Simulation summary

Compound  Space group  Theory  Density of states within about 0.2 eV of the Fermi level [states/eV per atom]
WMo₅ intermetallic  P2/m  AM05  0.579